First-principles data

When CaPtAs2 (P2/m) is calculated with r2SCAN, the interband ε2 (3 eV) is 11 and the interband ε2 (5 eV) is 10.